First-principles data

Crystal  Method  Maximum local spin moment [Bohr magnetons]
paramontroseite vanadium(IV) oxide  HISS  0.874